Simulation summary

With HSE06 hybrid DFT, we obtain for a configurationally random alloy of Zn0.891Cd0.109S [F-43m] a theoretical band gap of 3.16 eV.